HSEsol run on Cu3AsSe4 (space group P-43m), pressure: 1.5 GPa finished: lowest optical phonon frequency at Γ (imaginary shown as negative) = 56.58 cm-1
DFT (r2SCAN) run on rhombohedral KNbO3 (space group R3m), +1.5% shear strain between [11-20] and [1-100] finished: lowest optical phonon frequency at Γ (imaginary shown as negative) = 179.7 cm-1, average high-frequency dielectric constant = 4.878, static refractive index n(0) averaged over directions = 2.209 [measured: unstrained KNbO3 (Amm2): electronic permittivity = 4.69, refractive index = 2.21 (single crystal)]